At the LDA on r2SCAN+rVV10 geometries level, a shorted capacitor of polar (Pca21) ZrO2 (111) between Ru(0001) electrodes (6 cation planes thick, hcp Ru strained to fit the film, abrupt single-domain model, polarization counted from cubic fluorite, with 1/2 F added for each outermost cation at its top interface) (remark: not checked against measurements; rough, as the potential in the film isn't linear; such voltages were far off in lab checks, mostly with the wrong sign) shows a built-in voltage (top electron barrier minus bottom, at zero displacement field) of -0.01 V. At the TASK on r2SCAN+rVV10 geometries level, FE Hf0.5Zr0.5O2(111) (Pca2_1) between (111)-oriented platinum plates with no voltage across them (6 cation planes thick, ordered alloy, fcc Pt strained to fit the film, abrupt single-domain model, polarization counted from cubic fluorite, with 1/2 O removed for each outermost cation at its top interface) (remark: not checked against measurements; an electrode reconstructed; such voltages were far off in lab checks, mostly with the wrong sign) shows a built-in voltage (top electron barrier minus bottom, at zero displacement field) of -0.29 V. According to LDA on r2SCAN+rVV10 geometries, the W/o-HfO2/W stack in short circuit ((001)-oriented Pca2_1 film, (110)-oriented metal) (8 cation planes thick, bcc W strained to fit the film, abrupt single-domain model, polarization counted from cubic fluorite, with 1 O added for each outermost cation at its top interface) (remark: not checked against measurements; such voltages were far off in lab checks, mostly with the wrong sign) has a built-in voltage (top electron barrier minus bottom, at zero displacement field) of -0.08 V. At the LDA on r2SCAN+rVV10 geometries level, a shorted parallel-plate capacitor made of (0001)-oriented WZ Al0.67Sc0.33N and (111)-oriented, titanium-terminated TiN electrodes (8 cation planes thick, ordered alloy with zigzag chains of the rarer cation, rock-salt TiN strained to fit the film, abrupt single-domain model, with Nb in place of the metal of the electrode's first plane at its top interface) (remark: not checked against measurements; the electrode is strained by up to 5.6%; such voltages were far off in lab checks, mostly with the wrong sign) shows a built-in voltage (top electron barrier minus bottom, at zero displacement field) of -0.04 V. At the RPBE on r2SCAN+rVV10 geometries level, the Mo/o-Hf0.5Zr0.5O2/Mo stack in short circuit ((001)-oriented Pca2_1 film, (110)-oriented metal) (single-domain ordered alloy 8 cation planes thick, atomically sharp interfaces, body-centered cubic molybdenum strained to the film, polarization measured from cubic fluorite, top contact with 1/2 additional nitrogen atoms per outermost cation) (remark: not checked against measurements; such voltages were far off in lab checks, mostly with the wrong sign) shows a built-in voltage (top electron barrier minus bottom, at zero displacement field) of -0.01 V. At the PBEsol on r2SCAN+rVV10 geometries level, a shorted capacitor of wurtzite Al0.67Sc0.33N (0001) on Mo(110) and under Ti-ended TiN(111) (8 cation planes thick, ordered alloy with zigzag chains of the rarer cation, bcc Mo and rock-salt TiN strained to fit the film, abrupt single-domain model) (remark: not checked against measurements; the top electrode is strained by up to 5.6%; such voltages were far off in lab checks, mostly with the wrong sign) shows a built-in voltage (top electron barrier minus bottom, at zero displacement field) of -0.03 V. At the PBEsol on r2SCAN+rVV10 geometries level, a shorted capacitor of polar (Pca21) Hf0.5Zr0.5O2 (111) between Rh(111) electrodes (6 cation planes thick, ordered alloy, fcc Rh strained to fit the film, abrupt single-domain model, polarization counted from cubic fluorite, with 1/2 O removed and 1/2 F added for each outermost cation at its top interface) (remark: not checked against measurements; such voltages were far off in lab checks, mostly with the wrong sign) shows a built-in voltage (top electron barrier minus bottom, at zero displacement field) of -0.20 V. According to TASK on r2SCAN+rVV10 geometries, the W/o-Hf0.5Zr0.5O2/W stack in short circuit ((001)-oriented Pca2_1 film, (110)-oriented metal) (8 cation planes thick, ordered alloy, bcc W strained to the oxide's in-plane lattice, abrupt single-domain model, P relative to fluorite (cubic), top W electrode with its interface plane replaced by Nb) (remark: not checked against measurements; such voltages were far off in lab checks, mostly with the wrong sign) has a built-in voltage (top electron barrier minus bottom, at zero displacement field) of -0.59 V. According to RPBE on r2SCAN+rVV10 geometries, a shorted capacitor of polar (Pca21) Hf0.5Zr0.5O2 (001) between Ti-ended TiN(111) electrodes (8 cation planes thick, ordered alloy, rock-salt TiN strained to fit the film, abrupt single-domain model, polarization counted from cubic fluorite, with 1/2 O removed for each outermost cation at its top interface) (remark: not checked against measurements; such voltages were far off in lab checks, mostly with the wrong sign) has a built-in voltage (top electron barrier minus bottom, at zero displacement field) of 0.09 V. At the PBEsol on r2SCAN+rVV10 geometries level, a shorted capacitor of wurtzite Al0.67Sc0.33N (0001) between Ru(0001) electrodes (8 cation planes thick, ordered alloy with zigzag chains of the rarer cation, hcp Ru strained to fit the film, abrupt single-domain model, with 1/3 N removed for each outermost cation at its top interface) (remark: not checked against measurements; such voltages were far off in lab checks, mostly with the wrong sign) shows a built-in voltage (top electron barrier minus bottom, at zero displacement field) of -0.45 V.